Calculated properties

model 2 of the SiO2/Si(111) interface, Si dangling bond (backed by three Si, a centre of the Pb family) near the interface, distance from interface 1 into the Si: 1.6 Å / r²SCAN (remark: one site in one model; one charge is only metastable; the same calculation in HSE06 failed its lab check) / E(+1/0) − EV, with EV of Si -0.19 eV